{"formula": "fluorinated (-111) face of monoclinic-phase HfO2 carrying 18.3 fluorine atoms per square nanometer", "case": "surface Hf atom (bonded to 3 O, 4 F and H; 2.2 Å below the adsorbate-free surface's top heavy atom) beside intact adsorbed trisilylamine, surface concentration Γ = 0.76 nm⁻²", "xc": "r2SCAN ΔSCF on r2SCAN+rVV10 geometries", "remark": "its lab check passed, but had no case like this; the surface is metastable, as it has a lower form; a bond of the surface opens; less sure for a transition metal in a compound", "initial-state part of the Hf 4f7/2 shift (relative to the substrate's own line) [eV]": 0.67}